an isolated pair of neutral S and Os atoms, lowest electronic state found, spin-unrestricted
functional: scalar-relativistic LDA
remark: unlike r2SCAN's
net number of unpaired spins (1.1 Å apart): 0.00
net number of unpaired spins (1.8 Å apart): 0.00